Calculated properties

| Compound | Symmetry | Theory | Conduction-band density-of-states effective mass [m0] | Effective density of states in the conduction band at 300 K [per cm³] | Energy difference from the first conduction band to the next with the same spin [eV] | m_h* [m0] | m*_DOS,h [m0] | N_v at 300 K [per cm³] |
|---|---|---|---|---|---|---|---|---|
| CsGdSe4 | #125 | r²SCAN+rVV10 | 2.1 | 7.5e+19 | 0.25 | 0.53 | 1.2 | 3.5e+19 |